Simulation summary

## gas-phase reaction Bi(CF3)3 → Bi(CF3)2 + CF3
a collision-limit estimate on CCSD(T)//PBE0-D3(BJ) results
remark: not checked against measurements
maximum possible log10 k∞ at 200 °C, k∞ in s⁻¹: -1.9
maximum possible log10 k∞ at 300 °C, k∞ in s⁻¹: 1.9

## gas-phase reaction WOCl4(AsH3) → WOCl4 + AsH3
a collision-limit estimate on r²SCAN-D4//PBE0-D3(BJ) results
remark: not checked against measurements; at the collision or kT/h limit
maximum possible log10 k∞ at 200 °C, k∞ in s⁻¹: 13.0